When BrI2OTa (Cm) (light: lamp, lifetime: 1, gap: HSE06, bands: semilocal) is calculated with a photovoltaic cell's simulation (drift-diffusion, with HSE06's gap and AMSET on r2SCAN's bands), the cell efficiency under the lamp is 8 %, the open-circuit voltage under the lamp is 0.80 V, the short-circuit current per watt under the lamp is 135 mA/W and the fill factor under the lamp is 75 %.
When HgSe5Zn4 (P21) (light: lamp, lifetime: 1, gap: HSE06, bands: semilocal, electron mobility: 410, hole mobility: 23, shift: 0.12) is calculated with a photovoltaic cell's simulation (drift-diffusion from r2SCAN+rVV10 and HSE06, with an input set by hand) (remark: with an input set by hand), the cell efficiency under the lamp is 24.9 %, the open-circuit voltage under the lamp is 0.98 V, the short-circuit current per watt under the lamp is 318 mA/W and the fill factor under the lamp is 80 %.
When chalcopyrite cadmium silicon diarsenide (light: lamp, lifetime: 1, gap: HSE06, bands: semilocal) is calculated with a photovoltaic cell's simulation (drift-diffusion, with HSE06's gap and AMSET on r2SCAN's bands), the cell efficiency under the lamp is 19.3 %, the open-circuit voltage under the lamp is 0.56 V, the short-circuit current per watt under the lamp is 474 mA/W and the fill factor under the lamp is 72 %.
We ran a photovoltaic cell's simulation (drift-diffusion, with HSE06's gap and AMSET on r2SCAN's bands) on In13P11S3 (P3) (light: lamp, lifetime: 1, gap: HSE06, bands: semilocal) and found that its cell efficiency under the lamp is 26.9 %, its open-circuit voltage under the lamp is 0.75 V, its short-circuit current per watt under the lamp is 466 mA/W and its fill factor under the lamp is 77 %.
We ran a photovoltaic cell's simulation (drift-diffusion, with HSE06's gap and AMSET on r2SCAN's bands) on LiCdZnInTe4 (I-4) (light: lamp, lifetime: 1, gap: HSE06, bands: semilocal) and found that its cell efficiency under the lamp is 28.3 %, its open-circuit voltage under the lamp is 0.89 V, its short-circuit current per watt under the lamp is 402 mA/W and its fill factor under the lamp is 79 %.
When CdSe2TeZn2 (Cc) is calculated with a photovoltaic cell's simulation (drift-diffusion, with HSE06's gap and AMSET on r2SCAN's bands), the cell efficiency under the lamp is 29.0 %, the fill factor under the lamp is 79 %, the short-circuit current per watt under the lamp is 406 mA/W and the open-circuit voltage under the lamp is 0.90 V.
We ran a photovoltaic cell's simulation (drift-diffusion, with HSE06's gap and AMSET on r2SCAN's bands) on Al5As8In3 (C2) and found that its cell efficiency under the lamp is 30.3 %, its fill factor under the lamp is 78 %, its short-circuit current per watt under the lamp is 454 mA/W and its open-circuit voltage under the lamp is 0.85 V.
When As3Ga5P2 (C2) is calculated with a photovoltaic cell's simulation (drift-diffusion, with HSE06's gap and AMSET on r2SCAN's bands), the cell efficiency under the lamp is 31.8 %, the fill factor under the lamp is 79 %, the short-circuit current per watt under the lamp is 463 mA/W and the open-circuit voltage under the lamp is 0.87 V.